Simulation summary

Calculations on a free-standing (011) slab of polar orthorhombic (Pca21) HfO2 with 8 cation layers (P ∥ c, 1×2 cell, 1 O²⁻ moved (P− face → P+ face) per 74 Å²) with LDA on r2SCAN+rVV10 geometries (remark: not checked against measurements) yield a surface energy (mean of both faces) of 1.8 J/m2, an energy relative to the bulk monoclinic (P21/c) phase of 581.8 meV per cation, an energy of the crystal that it was cut from relative to the bulk monoclinic (P21/c) phase of 48.6 meV per cation and a vacuum level at the polarization's positive face minus that at its negative face of -0.22 eV. With LDA on r2SCAN+rVV10 geometries, we obtain for an unsupported (001) nanosheet comprising 6 cationic layers of m-ZrO2 (P21/c) (pristine surfaces, ε_biaxial = -1.5%) (remark: not checked against measurements) a surface energy (mean of both faces, relative to the equally strained crystal) of 1.8 J/m2, an energy relative to the bulk monoclinic (P21/c) phase without strain of 484.3 meV per cation, an energy of the equally strained crystal that it was cut from relative to the bulk monoclinic (P21/c) phase without strain of -2.4 meV per cation and a magnitude of the difference between its faces' vacuum levels of 0.00 eV. Calculations on a freestanding Hf0.5Zr0.5O2 membrane with (010) faces and 8 cation layers, derived from the antipolar orthorhombic Pbca polymorph (indexed with a = 10.0 Å, b = 5.2 Å, c = 5.1 Å, alternating Hf/Zr layers, no adsorbates) with LDA on r2SCAN+rVV10 geometries (remark: not checked against measurements) yield a surface energy (mean of both faces) of 1.9 J/m2, an energy relative to the bulk monoclinic (P21/c) phase of 409.1 meV per cation, an energy of the crystal that it was cut from relative to the bulk monoclinic (P21/c) phase of 26.8 meV per cation and a magnitude of the difference between its faces' vacuum levels of 0.89 eV. Calculations on a (110) slab in vacuum with 3 cation layers cleaved from bulk α-PbO2-type TiO2 (space group Pbcn) (pristine surface, indexed using lattice parameters 4.5, 5.5 and 4.9 Å) with r2SCAN+rVV10 (remark: not checked against measurements) yield a surface energy (mean of both faces) of 1.3 J/m2 and a magnitude of the difference between its faces' vacuum levels of 0.00 eV.